HISS run on Cl_i in a-In-Ga-Zn-O (In:Ga:Zn = 4:1:1), at a site where it rests at charge -1 as a chloride ion, with Cl bonded to In at 2.60 Å, In at 2.77 Å, In at 2.85 Å, In at 2.87 Å, Fermi level at the conduction band minimum, against ½Cl2 (remark: a learned potential made the glass; not checked against measurements; one site in one model) finished: formation energy (charge -1) = -0.68 eV
RPBE//rev-vdW-DF2 run on Ni(CH2CHCH2)Cp adsorbed on Al/Ni-terminated NiAl(110) precovered with 22.4 Ni per nm², 0.94 nm² cell (remark: the same calculation in rev-vdW-DF2 missed its lab check on clean surfaces) finished: formation energy (against Ni(CH2CHCH2)Cp(g)) = -1.62 eV
r2SCAN+rVV10//rev-vdW-DF2 run on Ru(chd)(CO) adsorbed on Al/Ru-terminated RuAl(110), chd: 1,3-cyclohexadiene (remark: the same calculation in rev-vdW-DF2 missed its lab check; the slab's lower magnetic state isn't used) finished: formation energy (against Ru(s), CH4(g), H2O(g) and H2(g)) = 7.00 eV
DFT (r2SCAN) run on V_N near the Si₄O₅N₂/Si(001) interface, depth 1.7 Å in a-Si₄O₅N₂ from interface 1, site with 3 Si bonds, Fermi level at the Si valence-band maximum, referenced to N₂ molecules (remark: one site in one model; the carrier is trapped on other atoms nearby; its rebonding leaves an atom further out short of a bond; not checked against measurements) finished: formation energy (charge 0) = 4.38 eV
rev-vdW-DF2 run on CH₃CHOH adsorbed on Ir(111) already carrying 2.9 PF₃ adsorbates per square nanometre, in-plane cell area 1.03 nm² (remark: this method missed its lab check on clean surfaces) finished: formation energy (against CH4(g), H2O(g) and H2(g)) = 1.06 eV, change in adsorption energy from the clean surface (positive if weaker) = -0.08 eV
RPBE//rev-vdW-DF2 run on H adatom on Ru(0001) precovered with 9.8 H atoms per nm², in-plane cell area 1.02 nm² (remark: the same calculation in rev-vdW-DF2 missed its lab check on clean surfaces) finished: formation energy (against H2(g)) = -0.37 eV, change in adsorption energy from the clean surface (positive if weaker) = 0.10 eV
r2SCAN+rVV10//rev-vdW-DF2 run on atomic H coadsorbed with a pre-existing CH₃ adlayer (5.2 nm⁻²) on Si-terminated NiSi₂(111), in-plane cell area 1.15 nm² (remark: the same calculation in rev-vdW-DF2 missed its lab check on clean surfaces) finished: formation energy (against H2(g)) = -0.39 eV, change in adsorption energy from the clean surface (positive if weaker) = 0.03 eV
DFT (r2SCAN) run on Cl on O's site in amorphous Ga-Zn oxide (Ga:Zn = 5:1), at an O site originally bonded to Ga at 1.86 Å, Ga at 1.86 Å, Ga at 1.95 Å, Fermi level at the conduction band minimum, against ½Cl2 and ½O2 (remark: a learned potential made the glass; not checked against measurements; one site in one model; includes a lasting rearrangement of the glass) finished: formation energy (charge +1) = 1.81 eV
hybrid DFT (HSE06) run on substitutional tin (Sn_Zn) near the interface in an amorphous Al₂O₃-on-InGaZn₄O₇ stack, both layers amorphous, 2.7 Å into the amorphous InGaZn4O7 from interface 2, at a site bonded to 4 O, Fermi level at the VBM of amorphous InGaZn4O7, against grey Sn and hcp Zn (remark: one site in one model; not converged with the cell's size; a hybrid's energy for a metal is a doubtful reference; not checked against measurements) finished: formation energy (charge 0) = 1.36 eV
RPBE//rev-vdW-DF2 run on SiH₂I/NbSi₂(101̄2) (Si-terminated, Si precoverage 13.7 nm⁻²), in-plane cell area 1.53 nm² (remark: the same calculation in rev-vdW-DF2 missed its lab check on clean surfaces; the layer has a lower arrangement that the search missed) finished: formation energy (against SiH4(g), HI(g) and H2(g)) = -0.92 eV
DFT (r2SCAN) run on interstitial In near the interface of amorphous HfO2 on amorphous In3GaZn2O8, 1.0 Å into the amorphous HfO2 from interface 1, bonded to 4 O at charge +3, bonded to 1 In + 3 O at charge +1, Fermi level at the VBM of amorphous In3GaZn2O8, against tetragonal In (remark: one site in one model; includes a wider rearrangement of the stack; not checked against measurements) finished: formation energy (charge +1) = -1.40 eV
DFT (r2SCAN) run on substitutional nitrogen (N_O) near the interface in an amorphous Al₂O₃-on-InGa₃Zn₂O₈ stack, both layers amorphous, 0.2 Å into the amorphous InGa3Zn2O8 from interface 1, at a site bonded to 1 Al + 1 Ga + 1 Zn, Fermi level at the VBM of amorphous InGa3Zn2O8, against N2 molecules and O2 molecules (remark: one site in one model; not checked against measurements) finished: formation energy (charge 0) = 4.60 eV, formation energy (charge -1) = 6.19 eV